Calculations on the (11$\bar{2}$0) face of PbMn$_{2}$O$_{6}$ (space group P$\bar{3}$1m) (film thickness 4.9 Å) with HSE06 (remark: not the ground state) yield a largest local spin magnetic moment μ$_{spin}$ of 1.786 μB.
Calculations on a (001) film of AgNiO2 (about 7 Å thick (on the ordered crystal's own axes), with Na for the outermost Ag) with HSE06 (remark: doubtful: the run may have ended in a false, metastable or unconverged electronic or spin state) yield a largest local spin magnetic moment μ$_{spin}$ of 0.378 μB.
With r2SCAN, we obtain for the (001) surface of KFeCl4 (space group P21/c) (4.9 Å film) a largest local spin magnetic moment μ$_{spin}$ of 3.891 μB.
With HSE06+D3(BJ), we obtain for a sheet of HfZrVS6 (space group Cm) (2 layers) a largest local spin magnetic moment μ$_{spin}$ of 1.070 μB.
With r2SCAN+rVV10, we obtain for the (010) face of Cs$_{4}$RuO$_{4}$ (space group C2/m) (film thickness 9.9 Å) a largest local spin magnetic moment μ$_{spin}$ of 1.126 μB.
Calculations on Ir at the Mg position in akimotoite (MgSiO$_{3}$) (space group R$\bar{3}$) (1 out of 14) with r2SCAN (remark: doubtful: differences from other cells or methods may come from unequal k-meshes, smearings or other settings) yield a largest local spin magnetic moment μ$_{spin}$ of 0.702 μB.
Calculations on the (11$\bar{2}$0) face of BaVF$_{6}$ (space group R$\bar{3}$) (film thickness 7.4 Å) with r2SCAN yield a largest local spin magnetic moment μ$_{spin}$ of 0.964 μB.
With HSE06, we obtain for Nb substituting for Si in beta-Si3N4 (space group P63/m) (8.33% Nb) (remark: doubtful: differences from other cells or methods may come from unequal k-meshes, smearings or other settings) a largest local spin magnetic moment μ$_{spin}$ of 0.469 μB.
Calculations on a sheet of CdI2-type VBr2 (space group P-3m1) (4 layers) with HISS (remark: not the ground state) yield a largest local spin magnetic moment μ$_{spin}$ of 2.755 μB.
Calculations on a neutral Sc-on-Ag antisite in Rb$_{2}$ScAgF$_{6}$ (space group R$\bar{3}$) (supercell of 40 atoms) with mTASK yield a largest local spin magnetic moment μ$_{spin}$ of 0.890 μB.
Calculations on the (010) face of K$_{2}$AuCoO$_{4}$ (space group Amm2) (film thickness 11.1 Å) with r2SCAN yield a largest local spin magnetic moment μ$_{spin}$ of 1.631 μB.
With r2SCAN+rVV10, we obtain for Y$_{2}$MnAsO$_{8}$ (space group I$\bar{4}$m2) a largest local spin magnetic moment μ$_{spin}$ of 1.532 μB.